Q: What does DFT (r2SCAN) give for Nb3P2 in Pnma?
A: The formation energy is -0.98 eV per atom.

Q: What does DFT (r2SCAN) give for barium orthosilicate in P2_1/m, no. 11?
A: The distance to the next valence band is 0.00 eV.

Q: What does r2SCAN+rVV10 give for PHS2 in Pna2_1, no. 33?
A: The electron mass (along c) is 0.86 m_e, the electron mass (along a) is 2.5 m_e and the electron mass (along b) is 2.8 m_e.

Q: What does DFT (r2SCAN) give for MoRh2Al8 in Immm, no. 71?
A: The elastic constant (C11) is 284 GPa, the elastic constant (C12) is 79.2 GPa, the elastic constant (C13) is 119 GPa, the elastic constant (C22) is 226 GPa, the elastic constant (C23) is 95.3 GPa and the elastic constant (C33) is 243 GPa.

Q: What does DFT (r2SCAN) give for B2 HfCo in Pm-3m, no. 221?
A: The elastic constant (C11) is 270 GPa, the elastic constant (C12) is 92.3 GPa and the elastic constant (C44) is 83.3 GPa.

Task: estimate the r2SCAN+rVV10 result for Sb2Se in Cmm2, no. 35.
Answer: colour CIELAB (L*) 84, colour CIELAB (a*) -2, colour CIELAB (b*) -4 and colour CIELAB (C*) 5

Task: estimate the r2SCAN+rVV10 result for C8H11ClOPtS in P-1, no. 2.
Answer: electrons per atom (filled shells, Pt 5d) 8.7, band centre from the valence band top (filled shells, Pt 5d) -1.74 eV, electrons per atom (filled shells, H 1s) 0.7, band centre from the valence band top (filled shells, H 1s) -5.46 eV, electrons per atom (filled shells, C 2p) 3.0 and band centre from the valence band top (filled shells, C 2p) -4.35 eV

Task: estimate the DFT (r2SCAN) result for KCm2NbO6 in C2/m, no. 12.
Answer: sizes of spin moments (with spin-orbit coupling, Cm) 6.20 μB